DFT results

According to r2SCAN on HSE06 geometries, a Cl-for-O substitution adjacent to a Mg-for-Al substitution in α-Al2O3 (R-3c, no. 167) (charge +1, spin 1/2, about C1 symmetry, nucleus: Cl with 3 Al at 2.13 to 2.26 Å and 1 Mg at 2.32 Å, part of the defect, 2.75 Å from the atom with the most spin) (remark: this charge is never the stable one) has a C_Q(³⁵Cl) of 14.3 MHz and an atomic spin population (Voronoi partitioning) of 0.006 electrons. At the DD-PBE0 on HSE06 geometries level, Cl on O's site next to a vacancy of O in monoclinic ZrO2 (P21/c) (charge +2, spin 1/2, on the O site with 3 Zr at a mean 2.09 Å and the O site with 3 Zr at a mean 2.09 Å, about C1 symmetry, nucleus: Cl with 4 Zr at 2.43 to 3.01 Å and 4 O at 2.70 to 2.77 Å, part of the defect, 3.88 Å from the atom with the most spin) shows a C_Q(³⁵Cl) of 13.5 MHz and an atomic spin population (Voronoi partitioning) of 0.076 electrons.